Computed values

We ran DFT (PBE) on the Ga₅P₃As₂(112̄0) surface [R3m] (film 5.9 angstroms in thickness) and found that its E_vac − E_CBM is 4.80 eV.
We ran DFT (PBEsol) on the (001) surface of Hg2P3Cl [C2/c] (3.7 Å film) and found that its average nearest-neighbor distance ⟨d_NN⟩ is 2.356 Å, its slab thickness between the outermost nuclei is 2.293 Å and its min. internuclear distance is 2.177 Å.
We ran PBE+D3(BJ) on a neutral native S interstitial (Sᵢ) in NbWSSe₃ [P3m1] (calculated in a cell of 24 atoms) and found that its maximum atomic displacement in the host lattice is 1.202 Å.
When the marcasite-type ruthenium diarsenide(100) surface [Pnnm] (film 10.9 angstroms in thickness) is calculated with DFT (PBEsol), the E_vac − E_F is 4.80 eV.
We ran DFT (r2SCAN) on the (101) surface of NaGaTe2 [I4/mcm] (7.8 Å film) (remark: doubtful: it includes the strain energy of another functional's geometry) and found that its surface formation energy is 0.38 J m-2.
We ran PET-OMat-S (machine-learned potential) on a neutral interstitial H atom (Hᵢ) in Ge₃STe₂ [Cm] (24-atom host supercell, chemical potentials taken from the elemental phases) and found that its energy of formation is 0.83 eV.
We ran DFT (PBEsol) on Cr₄MoW₃N₈ [P3̄m1] (remark: doubtful: the cell and its end members may not have kept one structure) and found that its energy relative to the composition-weighted average of CrMoN₂ and CrWN₂ in their P3̄m1 forms is -1.758 meV/atom.
When the rock-salt magnesium oxide(001) surface (film 8.5 angstroms in thickness) is calculated with DFT (PBE), the surface formation energy is 0.90 J m-2. Measurements on it find a surface energy of 1.2 J/m² ((001) face, extrapolated to 0 K, cleavage or contact angle).
We ran DFT-LDA on As substituting for Se (site 1 of 3) in Zn6S2Se3Te [P3m1] (1 in 9) (remark: doubtful) and found that its total magnetic moment per cell is 0.000 μ_B and its maximum site-projected spin moment is 0.000 μ_B.
We ran DFT (PBE) on a neutral B-site vacancy (V_B) in calcite-type indium borate (calculated in a cell of 40 atoms) and found that its total magnetic moment per cell is 3 μ_B and its maximum site-projected spin moment is 0.820 μ_B.
When Cr3Te2Se [P-6m2] is calculated with DFT (PBEsol), the unit-cell parameter a is 3.806 Å, the lattice constant c is 10.00 Å, the calculated density is 6.488 g/cc, the average nearest-neighbor distance ⟨d_NN⟩ is 2.724 Å and the min. internuclear distance is 2.652 Å.
We ran DFT (PBE) on Ba₃Zr₂TiO₉ [P3̄m1] and found that its volume is 14.4 Å³ per atom.